Computed values

1. CuHg(SeO3)2 in P2_1/c, monoclinic: r²SCAN+rVV10 energy required to separate the solid into free neutral atoms 3.52 eV/atom
2. C15 ZrFe2: DFT (r2SCAN) energy required to separate the solid into free neutral atoms 5.20 eV/atom
3. chalcostibite CuSbS2 in Pnma, orthorhombic: DFT (r2SCAN) energy required to separate the solid into free neutral atoms 3.41 eV/atom
4. alpha-BaZn2As2 in Pnma: r²SCAN+rVV10 energy required to separate the solid into free neutral atoms 3.19 eV/atom